DFT results

compound & space group & case & functional & near-Fermi-level density of states (DOS, window half-width ≈ 0.2 eV) [states/eV per atom] \\
\hline
scandium digermanide (001) & No. 63 & t$_{film}$ = 5.7 Å & BEEF-vdW & 0.604 \\